Calculated properties

When Y3Cu2In3 (P-62m, #189) is calculated with HSE06, the density of states within about 0.2 eV of the Fermi level is 0.481 states/eV per atom. When Ba2Au2Sn (C2/c, #15) is calculated with HSE06, the density of states within about 0.2 eV of the Fermi level is 0.185 states/eV per atom.